Task: estimate the r2SCAN+U result for Sr2MnO4 (space group I4/mmm).
Answer: net magnetic moment 0.00 μB/atom

Q: What does r2SCAN give for SrAl<sub>2</sub>O(BO<sub>3</sub>)<sub>2</sub> (space group R-3c)?
A: The formation energy is -3.06 eV/atom.

Task: estimate the r2SCAN result for Cs<sub>2</sub>CuRhF<sub>6</sub> (space group P-3m1).
Answer: density 4.92 g/cm³, energy above competing phases 115 meV/atom and cohesive energy 3.79 eV/atom

Q: What does r2SCAN+rVV10 give for a ZnNiSb<sub>2</sub>F<sub>16</sub>(001) slab (space group P-1)?
A: The semilocal ionisation energy is 11.13 eV and the semilocal electron affinity is 9.45 eV.

Task: estimate the PBEsol result for BaBeSi (space group P63/mmc) (compare: mixture).
Answer: volume in PBEsol 23.31 Å³ per atom and formation energy in PBEsol -0.190 eV per atom

Task: estimate the r2SCAN+rVV10 result for PdSb2F14 (space group P-1).
Answer: volume 14.8 Å³/atom

Q: What does PET-MAD corrected by r2SCAN, by classical dynamics give for KBi<sub>2</sub>CuTe<sub>4</sub> (space group P2/m) (element: Cu, temperature: 600, vacancies: 0)?
A: The log10 of Cu's tracer diffusion coefficient (or its upper limit) at 600 K in the perfect crystal, in dynamics under a potential corrected by DFT is -5.29 cm²/s, the log10 of Cu's ionic conductivity (or its upper limit) at 600 K in the perfect crystal, in dynamics under a potential corrected by DFT is -1.15 S/cm and the activation energy of Cu's diffusion in the perfect crystal, in dynamics under a potential corrected by DFT is -0.06 eV.

Task: estimate the r2SCAN+rVV10 result for RhSbO4 (space group I41md).
Answer: net magnetic moment 0.00 μB/atom

Task: estimate the r2SCAN+rVV10 result for NbSiAs<sub>2</sub>Te (space group P3m1) (remark: the magnetic order is undecided).
Answer: largest atomic moment 0.54 μB, magnetisation 0.09 T, size of the spin polarisation at Fermi level 23 % and lead of parallel spins over the best other order 1 meV per magnetic atom

Task: estimate the HSE06 result for Na2CeO3 (space group C2/m).
Answer: computed band gap 4.34 eV

Q: What does vdW-DF3-opt2 give for NaBiCl<sub>6</sub> (space group R-3)?
A: The formation energy is -1.00 eV/atom.

Q: What does PBE give for LuAsTe (space group Cmcm)?
A: The volume is 29.5 Å³/atom.